Simulation summary

V9O17 (space group P-1); r2SCAN+U; shear modulus: 105 GPa; E: 271 GPa
CoFeB (space group Fmmm); DFT-r2SCAN; largest local moment: 2.40 Bohr magnetons; absolute value of the spin polarization at E<sub>F</sub>: 59 %; ferromagnetic stabilization energy relative to the lowest competing magnetic order: 102 meV per magnetic atom
Lu<sub>4</sub>Sr<sub>3</sub>O<sub>9</sub> (space group R-3); r2SCAN+rVV10; shear modulus: 59 GPa; E: 153 GPa
Sn<sub>3</sub>Zr<sub>5</sub>O(10-12) surface (space group P6<sub>3</sub>/mcm); r2SCAN+rVV10; vacuum work function: 3.98 eV
monoclinic barium orthotitanate; G0W0 from r2SCAN; theoretical G₀W₀ gap: 6.45 eV
L12 Ni3Sn (space group Pm-3m); DFT-r2SCAN; ρ: 9.76 g/cm^3; E<sub>hull</sub> (compound itself excluded from the hull): 6 meV atom⁻¹; cohesive energy: 4.43 eV atom⁻¹; total density of states (TDOS) at E<sub>F</sub>: 0.53 per eV per atom
Mn<sub>4</sub>MgSr<sub>7</sub>Sb<sub>4</sub>O<sub>24</sub> (space group P1); DFT-r2SCAN; shear modulus: 76 GPa; E: 193 GPa
Pt<sub>5</sub>Ge (space group C2/m); DFT-r2SCAN; shear modulus: 53 GPa; E: 147 GPa
Sr2AgAl7 (space group P4mm); DFT-r2SCAN; formation enthalpy: -0.29 eV atom⁻¹
RuCaO<sub>4</sub>(010) surface (space group Pbcn); RPA, on RPBE's structures; adsorption energy ΔE<sub>ads</sub> of H at the random-phase approximation (RPA) level: -0.92 eV
NiTi<sub>4</sub>C<sub>2</sub>(023) surface (space group Cmcm), spin polarisation off; DFT-r2SCAN; surface energy per unit area: 2.30 J/m^2
MnZnSi<sub>2</sub>O<sub>6</sub> (space group C2/c); r2SCAN+U; surface oxygen vacancy formation energy: 4.99 eV
Al<sub>3</sub>Hf<sub>4</sub> (space group P6/mmm); DFT-r2SCAN; theoretical energy band gap: 0.00 eV
BaGeSi3O9 (space group P-6c2); r2SCAN+rVV10; energy of the next band above the CBM at the same k-point, relative to the CBM: 1.28 eV; minimum energy spacing between the highest and second-highest valence bands near the band edge: 0.12 eV; hole effective mass in the lightest direction: 1.39 m₀; m<sub>h</sub>* along the heaviest direction: 6.04 m₀; energy separation between the VBM and the opposite-spin valence band edge: 0.00 eV; VB1–VB2 splitting at the VBM: 0.23 eV
yttrium molybdate (space group C2/c); r2SCAN+U; bulk modulus B<sub>0</sub>: 78 GPa
Ge<sub>2</sub>OsSi<sub>21</sub>O<sub>48</sub> (space group P1); DFT-r2SCAN; shear modulus: 40 GPa; E: 90 GPa
Zr<sub>5</sub>Mg<sub>2</sub>O<sub>12</sub> (space group P1); DFT-r2SCAN; formation enthalpy: -3.55 eV atom⁻¹
Ca8ZrTi7O24 (space group I4/m); DFT-HSE06; theoretical band gap including spin-orbit coupling: 3.98 eV; ρ: 4.13 g/cm^3; E<sub>hull</sub> (compound itself excluded from the hull): 31 meV atom⁻¹
Sr4Bi2O (space group I4mm); DFT-HSE06; theoretical minimum direct band gap: 1.60 eV
In<sub>4</sub>Rb<sub>2</sub>O<sub>7</sub>(11-21) surface (space group P-31m); DFT-r2SCAN; surface energy per unit area: 0.94 J/m^2
Mg3HgZn12Te16 (space group I-4m2); a fit to the RPA's screening (on r2SCAN's bands); inverse range of the dielectric screening: 1.15 Å⁻¹
Mn6AlGe (space group P4/mmm); DFT-r2SCAN; average formation energy E<sub>f</sub> for a vacancy set: 1.30 eV
Ti3TlN (space group Pm-3m), (310) surface; DFT-r2SCAN; surface energy per unit area: 1.85 J/m^2
Hf2CBi (space group P63/mmc), (0001) surface; DFT-r2SCAN; non-dissociative NH<sub>3</sub> adsorption energy with the r2SCAN functional: -1.09 eV